Relaxed structures from a DFT study of interstitial O near the interface of amorphous Al2O3 on β-Ga2O3(-201)

They can include metastable forms and reference structures, such as a clean host or a free molecule. Learned potentials proposed many of the starting structures, and made any amorphous part.

A periodic cell (Al96Ga120O325), relaxed in HSE06:
541
Lattice="10.9108 10.5813 0 -10.2616 10.5813 0 0 0 25.3893" pbc="T T T"
Al 0.458 9.935 0.027
Al 0.795 20.514 0.04
Ga -4.622 8.687 0.118
Ga 5.964 8.688 0.124
Ga 3.67 6.663 0.217
Ga 3.992 17.239 0.221
Ga -0.709 2.255 0.365
Ga 1.681 4.243 0.432
Ga -2.434 10.729 0.42
Ga 8.167 10.728 0.446
Ga -0.393 12.834 0.355
Ga 2.006 14.813 0.455
O 3.37 4.858 0.813
O -5.145 6.943 0.771
O 5.442 6.947 0.778
O 3.694 15.435 0.822
O -2.985 9.079 1.026
O 7.606 9.075 1.029
O 0.988 2.676 1.08
O 0.395 5.521 1.073
O -5.825 9.956 1.103
O 4.756 9.952 1.114
O 1.303 13.246 1.085
O 0.717 16.093 1.078
O -2.199 6.136 1.17
O -0.674 11.048 1.174
O 9.924 11.052 1.19
O -6.381 12.491 1.238
O 4.204 12.489 1.245
O -4.059 14.599 1.158
O 6.528 14.595 1.166
O -1.874 16.715 1.172
O 2.607 7.691 1.293
O -0.102 8.494 1.316
O -8.737 10.428 1.324
O 1.842 10.426 1.321
O -3.614 12.018 1.261
O 6.976 12.014 1.272
O 2.935 18.273 1.297
O 0.229 19.075 1.326
O -1.774 3.386 1.421
O -1.448 13.969 1.419
Ga -4.138 5.89 2.013
Ga -3.812 16.472 2.015
Ga -5.927 14.347 2.079
Ga 4.661 14.344 2.086
Ga 1.035 7.19 2.25
Ga -1.901 8.03 2.183
Ga -7.371 9.279 2.166
Ga 3.209 9.276 2.168
Ga -8.187 12.187 2.232
Ga 2.394 12.182 2.236
Ga -1.573 18.608 2.191
Ga 1.363 17.773 2.257
Ga -5.196 11.379 2.415
Ga 5.387 11.375 2.423
Ga -1.211 4.949 2.482
Ga -2.996 13.485 2.478
Ga 7.591 13.484 2.488
Ga -0.886 15.53 2.485
Ga 0.253 10.11 2.627
Ga 0.583 20.691 2.638
O 4.931 5.316 3.113
O -3.475 7.368 3.141
O 7.112 7.367 3.146
O 5.257 15.898 3.115
O 2.76 3.217 3.154
O 3.079 13.798 3.153
O -0.695 6.718 3.263
O -6.946 10.971 3.299
O 3.636 10.97 3.303
O -4.759 13.11 3.333
O 5.826 13.107 3.338
O -0.371 17.299 3.267
O -2.922 4.639 3.364
O 2.072 6.031 3.431
O -6.298 8.188 3.417
O 4.286 8.187 3.421
O 1.481 8.834 3.412
O -1.337 9.456 3.444
O 9.251 9.456 3.45
O -2.599 15.22 3.363
O 2.397 16.612 3.431
O 1.809 19.416 3.418
O 0.623 1.084 3.482
O -4.133 10.258 3.506
O 6.454 10.256 3.511
O 0.94 11.661 3.48
O -0.065 3.93 3.57
O -1.94 12.35 3.599
O 8.649 12.348 3.604
O 0.258 14.511 3.572
Ga 3.782 6.497 3.957
Ga -4.601 8.539 4.011
Ga 5.984 8.537 4.016
Ga 4.107 17.08 3.956
Ga 1.657 4.359 4.068
Ga -0.258 12.849 4.149
Ga 1.981 14.941 4.071
Ga -0.58 2.268 4.152
Ga -2.473 10.688 4.154
Ga 8.115 10.686 4.161
Ga -0.824 6.879 5.136
Ga -0.501 17.462 5.141
Ga -3.018 4.764 5.214
Ga -7.061 11.101 5.157
Ga 3.525 11.099 5.162
Ga -4.878 13.228 5.193
Ga 5.71 13.224 5.199
Ga -2.697 15.349 5.212
Ga 1.386 8.953 5.253
Ga 1.713 19.534 5.259
O -1.313 5.204 5.724
O 0.858 7.276 5.737
O -7.51 9.43 5.745
O 3.073 9.428 5.747
O -5.36 11.539 5.71
O 5.226 11.536 5.714
O -3.183 13.662 5.747
O 7.406 13.659 5.749
O -0.992 15.786 5.724
O 1.182 17.856 5.739
O 1.505 4.484 5.933
O 3.676 6.601 5.864
O -4.715 8.705 5.893
O 5.871 8.704 5.898
O 4.559 14.417 5.945
O 1.827 15.066 5.934
O 4.001 17.183 5.861
O -0.706 2.387 5.998
O -4.166 5.957 5.952
O -1.968 8.052 5.952
O 0.215 10.165 5.987
O -2.57 10.838 5.993
O 8.018 10.835 5.999
O -8.19 12.291 5.972
O 2.395 12.292 5.97
O -0.385 12.971 5.997
O -6.027 14.418 5.951
O -3.843 16.539 5.958
O -1.644 18.634 5.96
O 0.54 20.744 5.992
Ga 4.859 5.382 6.948
Ga -6.48 8.351 6.939
Ga 4.105 8.35 6.942
Ga 5.184 15.962 6.94
Ga 0.51 1.135 6.989
Ga 2.686 3.251 6.975
Ga -0.29 4.142 6.988
Ga 1.907 6.232 6.956
Ga -3.527 7.49 6.956
Ga 7.059 7.49 6.964
Ga -1.35 9.591 6.984
Ga 9.238 9.589 6.993
Ga -4.325 10.485 6.972
Ga 6.262 10.481 6.978
Ga 0.832 11.717 6.985
Ga -2.152 12.611 7.014
Ga 8.437 12.608 7.018
Ga 3.011 13.833 6.973
Ga 0.031 14.725 6.988
Ga 2.23 16.813 6.958
O 2.529 7.784 7.947
O 2.853 18.367 7.943
O 0.924 2.904 7.994
O -1.853 3.578 8.002
O 3.111 5.027 7.988
O 0.352 5.665 7.993
O -5.304 7.126 7.971
O 5.281 7.128 7.979
O -3.124 9.233 7.986
O 7.463 9.231 7.996
O -5.868 9.896 7.966
O 4.716 9.895 7.969
O -0.943 11.364 8.002
O 9.645 11.361 8.008
O -3.715 12.032 7.996
O 6.872 12.03 7.995
O 1.247 13.486 7.991
O -1.531 14.16 8.005
O 3.438 15.606 7.981
O 0.673 16.247 7.994
O -2.495 6.424 8.21
O -0.309 8.526 8.211
O -8.71 10.643 8.214
O 1.873 10.646 8.212
O -6.531 12.771 8.208
O 4.056 12.771 8.205
O -4.362 14.902 8.215
O 6.225 14.9 8.208
O -2.17 17.005 8.218
O 0.017 19.103 8.22
Ga -3.004 4.763 8.799
Ga -0.803 6.854 8.782
Ga 1.386 8.964 8.767
Ga -7.016 11.088 8.759
Ga 3.568 11.089 8.758
Ga -4.853 13.229 8.789
Ga 5.736 13.228 8.789
Ga -2.681 15.346 8.807
Ga -0.479 17.433 8.795
Ga 1.713 19.544 8.772
Ga -5.399 7.246 9.838
Ga 5.184 7.253 9.848
Ga -3.228 9.364 9.85
Ga 3.326 15.723 9.85
Ga 0.802 3.037 9.855
Ga 2.994 5.15 9.859
Ga 7.361 9.36 9.863
Ga -1.058 11.493 9.859
Ga 9.532 11.486 9.868
Ga 1.125 13.622 9.851
O 0.322 1.35 10.397
O 2.502 3.468 10.397
O 4.684 5.586 10.43
O -3.712 7.685 10.409
O 6.874 7.681 10.42
O -1.539 9.81 10.403
O 9.053 9.802 10.412
O 0.64 11.939 10.397
O 2.828 14.044 10.392
O 5.015 16.16 10.424
O -0.356 4.227 10.635
O -0.9 6.995 10.644
O -6.563 8.432 10.608
O 4.026 8.434 10.633
O 1.266 9.087 10.623
O -4.388 10.57 10.608
O 6.201 10.568 10.614
O -7.128 11.214 10.618
O 3.452 11.21 10.614
O -2.213 12.693 10.633
O 8.372 12.687 10.629
O 5.633 13.347 10.649
O -0.034 14.815 10.625
O 2.17 16.911 10.639
O 1.593 19.669 10.63
O -3.098 4.891 10.662
O 1.847 6.335 10.672
O -4.957 13.352 10.651
O -2.78 15.475 10.673
O -0.583 17.57 10.66
Ga -5.936 9.982 11.612
Ga 4.658 9.985 11.63
Ga -8.903 10.858 11.628
Ga 1.686 10.859 11.616
Ga -3.775 12.111 11.64
Ga 6.819 12.106 11.648
Ga 3.866 12.986 11.648
Ga 2.796 18.443 11.638
Ga -1.912 3.647 11.656
Ga 0.267 5.764 11.673
Ga -2.683 6.634 11.694
Ga 2.466 7.875 11.664
Ga -0.492 8.738 11.655
Ga -6.721 12.993 11.659
Ga -1.587 14.24 11.651
Ga -4.555 15.116 11.712
Ga 6.042 15.106 11.706
Ga 0.603 16.341 11.663
Ga -2.364 17.22 11.718
Ga -0.171 19.317 11.675
O -2.057 8.186 12.645
O 0.12 10.297 12.611
O -8.272 12.394 12.623
O 2.313 12.392 12.624
O 0.447 20.872 12.626
O -1.447 5.444 12.742
O -4.25 6.074 12.687
O -7.696 9.605 12.653
O 2.869 9.609 12.656
O 5.043 11.743 12.691
O -5.525 11.759 12.708
O -3.328 13.884 12.732
O 7.272 13.89 12.727
O -6.133 14.547 12.655
O 4.465 14.531 12.651
O -3.934 16.656 12.706
O 1.046 18.091 12.747
O -1.735 18.767 12.665
O -0.865 2.557 12.822
O 0.691 7.548 12.778
O -4.898 8.917 12.824
O 5.71 8.92 12.845
O -2.738 11.035 12.831
O 7.855 11.03 12.841
O -0.542 13.168 12.829
O 1.64 15.254 12.836
O -1.131 15.998 12.765
O 1.302 4.681 12.853
O 3.805 17.414 12.928
O 3.474 6.852 12.963
Ga -1.041 11.489 13.34
Ga 0.822 3.001 13.378
Ga -5.414 7.274 13.448
Ga -3.215 9.359 13.405
Ga 9.544 11.475 13.385
Ga 1.154 13.582 13.385
Ga 3.309 15.721 13.443
Ga 2.969 5.155 13.455
Ga 5.172 7.287 13.473
Ga 7.385 9.367 13.46
Al -7.757 9.713 14.419
Al 2.776 9.734 14.424
Al -5.593 11.8 14.511
Al 4.945 11.786 14.495
Al -3.374 13.959 14.527
Al 7.242 13.986 14.541
Al -1.425 5.53 14.561
Al 0.565 7.657 14.59
Al -1.098 16.055 14.58
Al 0.973 18.157 14.551
O 4.43 10.137 14.898
O -6.119 10.159 14.934
O 6.564 12.375 14.906
O -1.984 3.908 14.973
O -3.966 12.344 14.99
O 0.203 5.994 15.108
O -8.942 10.806 15.113
O 1.61 10.829 15.144
O -1.719 14.454 15.068
O 0.545 16.512 15.094
O 2.56 18.78 15.129
O 0.731 2.886 15.201
O 2.158 8.244 15.157
O -3.311 9.5 15.245
O 9.398 11.523 15.233
O -1.181 11.569 15.176
O 1.055 13.496 15.213
O -4.594 15.105 15.208
O 6.014 15.128 15.21
O 2.879 5.041 15.262
O -2.555 6.691 15.309
O -5.228 7.389 15.292
O 5.38 7.388 15.321
O 7.308 9.537 15.307
O 3.217 15.624 15.253
O -2.23 17.236 15.307
O -0.188 19.256 15.286
O -0.599 8.767 15.389
O -6.74 12.888 15.357
O 3.828 12.89 15.356
Al -4.139 6.091 15.901
Al -3.822 16.632 15.905
Al -8.415 12.284 16.007
Al 2.163 12.298 16.012
Al -2.954 11.262 16.107
Al 7.486 11.418 16.119
Al -6.209 14.474 16.106
Al 4.386 14.48 16.089
Al 0.361 20.862 16.078
Al -0.962 2.745 16.171
Al -4.996 9.063 16.155
Al 5.586 9.085 16.174
Al -0.091 10.363 16.162
Al -0.628 13.311 16.207
Al 1.367 5.171 16.446
Al -2.118 8.309 16.423
Al 1.684 15.714 16.439
Al -1.714 18.758 16.369
O 8.159 13.083 16.857
Al 2.733 18.845 16.936
Al 2.332 8.324 16.959
O 5.828 10.809 16.961
O 0.12 1.345 17.1
O -4.604 10.72 17.053
O 0.408 11.955 17.116
O -2.3 12.843 17.055
O -0.094 4.168 17.17
O -6.586 9.029 17.245
O -1.864 10.212 17.229
O 0.216 14.737 17.184
O 1.507 6.794 17.347
O -3.818 8.102 17.334
O 3.938 9.052 17.258
O 9.235 9.7 17.279
O 1.865 17.341 17.338
O 2.659 4.193 17.433
O -3.687 5.324 17.409
O 6.796 8.144 17.364
O 2.957 14.744 17.418
O -3.346 15.842 17.397
O 1.49 20.013 17.404
O 1.025 9.461 17.452
O 8.31 10.709 17.538
O -7.644 11.606 17.535
O 2.882 11.628 17.558
O -1.268 7.211 17.702
O -5.171 14.101 17.67
O 5.393 14.155 17.657
O -0.901 17.654 17.674
Al -6.157 10.714 17.901
Al 4.359 10.732 17.906
Al 7.26 14.086 18.031
Al -3.297 13.979 18.083
Al -9.172 10.977 18.258
Al 1.36 11.012 18.29
Al -2.374 5.978 18.36
Al -2.058 16.506 18.367
Al 3.811 4.122 18.731
Al 0.331 7.428 18.691
Al 4.103 14.725 18.718
Al 0.675 17.966 18.69
Al -2.477 11.117 18.812
Al -0.379 4.109 18.9
O -2.132 4.279 18.948
Al -0.052 14.677 18.914
O -1.807 14.824 18.977
Al -3.961 8.277 19.107
Al 6.635 8.271 19.132
Al 7.938 11.209 19.201
O -3.644 12.495 19.165
O 6.884 12.609 19.188
O 0.105 5.748 19.552
O 2.098 7.906 19.63
O 0.462 16.3 19.569
O 2.421 18.472 19.635
O 4.167 5.565 19.672
O -3.103 6.821 19.727
O -5.665 8.339 19.714
O 4.921 8.341 19.717
O -3.047 9.637 19.706
O -5.9 11.021 19.655
O 4.687 11.034 19.66
O 4.473 16.146 19.685
O -2.755 17.393 19.726
O 0.431 2.88 19.87
O -0.288 8.586 19.925
O 7.482 9.62 19.867
O -9.153 10.748 19.937
O -1.129 11.265 19.888
O 0.769 13.447 19.866
O 0.034 19.138 19.927
O 1.476 10.756 19.958
O 9.406 11.269 20.047
O -6.792 13.522 20
O 3.779 13.538 19.997
Al 3.603 7.181 20.121
Al 3.929 17.764 20.131
Al -5.056 12.646 20.275
Al 5.462 12.7 20.306
Al 1.918 3.068 20.812
Al 1.224 9.105 20.845
Al -6.17 9.715 20.791
Al 4.409 9.715 20.793
Al 2.235 13.652 20.831
Al 1.552 19.674 20.842
Al -0.057 1.267 20.942
Al -1.535 9.604 20.865
Al 9.082 9.556 20.937
Al 0.25 11.851 20.908
O -4.467 14.298 20.972
O 6.094 14.315 21.013
Al 5.018 5.298 21.345
Al 0.311 5.814 21.301
Al 0.644 16.391 21.316
Al -2.608 6.497 21.399
Al 5.329 15.892 21.372
Al -2.276 17.069 21.406
O 1.652 4.654 21.667
O 1.978 15.23 21.691
O -1.36 5.231 21.841
O -6.502 6.874 21.813
O 4.083 6.862 21.805
O -7.675 9.429 21.754
O 2.906 9.426 21.762
O -1.029 15.808 21.842
O -1.945 8.031 21.925
O 0.003 10.239 21.92
O 1.56 1.818 21.95
O 0.893 7.311 22.002
O -4.868 12.053 21.971
O 5.731 12.058 21.976
O 1.888 12.403 21.962
O 1.227 17.887 22.015
O -1.601 18.588 21.957
O 0.353 20.79 21.957
O -4.187 6.246 22.08
O 6.399 6.245 22.07
O -5.05 9.324 22.085
O 5.513 9.326 22.104
O -0.776 12.785 22.245
O -1.088 2.202 22.282
O -2.449 10.541 22.328
O 8.141 10.514 22.388
O 4.279 4.409 22.77
Al 5.472 7.645 22.828
Al -5.105 7.654 22.829
Al 6.47 10.645 22.769
Al -4.108 10.652 22.751
Al -4.666 13.713 22.761
Al 5.923 13.724 22.788
O 4.603 15.005 22.808
Al -1.7 3.734 22.92
Al -1.382 14.308 22.908
Al 2.636 4.758 23.165
Al -1.006 11.222 23.219
Al 9.588 11.218 23.249
Al 2.955 15.335 23.192
O -3.398 3.689 23.51
Al -7.487 9.408 23.549
O -3.081 14.272 23.491
Al 3.099 9.405 23.552
Al 1.728 1.717 23.677
Al 0.968 7.367 23.732
Al -1.966 8.299 23.67
Al 2.049 12.296 23.684
Al 1.294 17.95 23.744
Al -1.644 18.879 23.7
O -3.674 7.973 23.988
O 6.905 7.968 23.992
O 2.046 3.405 24.143
O -7.215 11.111 24.096
O 3.367 11.108 24.105
O 2.18 6.126 24.215
O -0.73 7.046 24.243
O 4.253 8.149 24.19
O -6.322 8.164 24.186
O 2.367 13.982 24.163
O 2.51 16.713 24.229
O 1.521 8.947 24.26
O -0.402 17.622 24.259
O 1.855 19.527 24.27
O 0.24 1.021 24.375
O -0.843 4.157 24.423
O -1.176 9.727 24.405
O 9.424 9.72 24.434
O 0.553 11.604 24.363
O -5 12.993 24.406
O 5.592 12.987 24.419
O -0.527 14.728 24.416
O -4.399 10.499 24.502
O 6.172 10.491 24.515
O 8.586 12.245 24.702
O -2.008 12.252 24.684
Al -5.781 11.548 25.145
Al -3.453 13.452 25.147
Al 4.799 11.545 25.155
Al 7.14 13.444 25.163
Al -1.006 5.666 25.305
Al -0.683 16.234 25.308
